Calculated properties

Formula & Space group & Theory & Result \\
\hline
NiGeTaO₆ & P4₂nm & r2SCAN meta-GGA & average on-site plus induced spin moment μs per Ni 1 μ_B \\
Ti2VRh & P4/mmm & r2SCAN meta-GGA & average on-site plus induced spin moment μs per V 1.2 μ_B \\
ZrTiSe₃ & C2/m & r2SCAN meta-GGA & average on-site plus induced spin moment μs per Ti 1.08 μ_B \\
V₆MnGe & Pm3̄ & r2SCAN meta-GGA & average on-site plus induced spin moment μs per V 0.35 μ_B; average on-site plus induced spin moment μs per Mn 2.06 μ_B \\
TlCrTiCl₆ & C2/c & r²SCAN+U+rVV10 & average on-site plus induced spin moment μs per Cr 4 μ_B; average on-site plus induced spin moment μs per Ti 1 μ_B \\
MnFe₂ & Cmcm & r2SCAN meta-GGA & average on-site plus induced spin moment μs per Mn 3.69 μ_B \\
CuRuO₃ & Im3̄ & r2SCAN meta-GGA & average on-site plus induced spin moment μs per Ru 1.87 μ_B \\
Sr₂MnSbO₆ & I4/m & r²SCAN+U & average on-site plus induced spin moment μs per Mn 4 μ_B \\
MnAsO₂ & P1̄ & r2SCAN meta-GGA & average on-site plus induced spin moment μs per Mn 4.02 μ_B \\
pyrochlore Y₂Ru₂O₇ & - & r2SCAN meta-GGA & average on-site plus induced spin moment μs per Ru 1.86 μ_B \\
perovskite GdCrO₃ & - & r2SCAN meta-GGA & average on-site plus induced spin moment μs per Gd 6.98 μ_B; average on-site plus induced spin moment μs per Cr 2.92 μ_B \\
CrVAsO₆ & P4₂nm & r²SCAN+U & average on-site plus induced spin moment μs per Cr 3 μ_B; average on-site plus induced spin moment μs per V 1 μ_B \\
MgMnV₄O₁₂ & P1 & r²SCAN+U & average on-site plus induced spin moment μs per Mn 4 μ_B \\
Ba₂SrOsO₆ & I4/m & r2SCAN meta-GGA & average on-site plus induced spin moment μs per Os 1.89 μ_B \\
EuAuSb & P6₃/mmc & r²SCAN+U & average on-site plus induced spin moment μs per Eu 6.98 μ_B \\
MnMoSe₄ & P6̄m2 & r2SCAN meta-GGA & average on-site plus induced spin moment μs per Mn 2.63 μ_B \\
CoHfBr₆ & P3̄1c & r²SCAN+U+rVV10 & average on-site plus induced spin moment μs per Co 3 μ_B \\
VRh2Au2 & I4/mmm & r2SCAN meta-GGA & average on-site plus induced spin moment μs per V 0.84 μ_B \\
CaMnOS & P63mc & r2SCAN meta-GGA & average on-site plus induced spin moment μs per Mn 5 μ_B \\
Ba₂PbIrO₆ & C2/m & r2SCAN meta-GGA & average on-site plus induced spin moment μs per Ir 2.85 μ_B \\
SrCaMnTiO₆ & P2₁ & r²SCAN+U & average on-site plus induced spin moment μs per Mn 3 μ_B \\
La₄Mg₃Fe & P4/mmm & r2SCAN meta-GGA & average on-site plus induced spin moment μs per Fe 2.09 μ_B \\
Ca₂GdRuO₆ & Pc & r2SCAN meta-GGA & average on-site plus induced spin moment μs per Gd 7 μ_B; average on-site plus induced spin moment μs per Ru 3 μ_B \\
Ca₃MgMnO₆ & R3̄c & r²SCAN+U & average on-site plus induced spin moment μs per Mn 3 μ_B \\